First-principles data

W₂MoS₃Se₃ in Cm, #8 | optB86b-vdW | computed band gap 0.81 eV
InAuO in Cmme, #67 | r²SCAN (remark: doubtful: it includes the strain energy of another functional's geometry) | formation energy -0.34 eV per atom
Ta3W2C5 in C2/m | PET-OMat-S (machine-learned potential) | bulk modulus 318 GPa
ferroelectric orthorhombic zirconium oxide | GGA-PBE | energy relative to the fluorite structure -47.73 meV/atom
Cd3B2Pb3C2 in P-6m2, at 4 GPa | SCAN | density of states within about 0.2 eV of the Fermi level 0.353 states/eV per atom
Al₂AsP in R3m, #160, (112̄0) in-plane biaxial strain of +1% | GGA-PBE | volume 22.5 Å³ per atom
Ba₂YCu₃O₈ in P4/mmm, #123, (100) in-plane biaxial strain of +0.75% | GGA-PBEsol | volume 12.2 Å³ per atom
YScInN₃ in I4mm, #107, +2% (100) biaxial strain, out-of-plane dimension fixed | r²SCAN | computed smallest direct gap 1.058 eV